First-principles data

According to r²SCAN+rVV10, TlAlTe2 (I4/mcm) has a shear modulus of 17 GPa and a Young's modulus of 43 GPa. At the r2SCAN level, Nb5SiB2 (I4/mcm) shows a shear modulus of 157 GPa and a Young's modulus of 384 GPa. At the r2SCAN level, Fe3InSn2 (P6/mmm) shows a shear modulus of 59 GPa and a Young's modulus of 148 GPa. According to r2SCAN, Y2Fe14Ga3C2 (C2/m) has a shear modulus of 70 GPa and a Young's modulus of 178 GPa. At the r²SCAN+rVV10 level, Bi2Sn3Se6 (R-3m) shows a shear modulus of 25 GPa and a Young's modulus of 62 GPa. According to r²SCAN+rVV10, AgSb2Te3Cl (P21/m) has a shear modulus of 14 GPa and a Young's modulus of 36 GPa. According to r²SCAN+rVV10, MoB4 (Immm) has a shear modulus of 256 GPa and a Young's modulus of 593 GPa. According to r²SCAN+rVV10, ScMo2O6 (P21/c) has a shear modulus of 108 GPa and a Young's modulus of 280 GPa.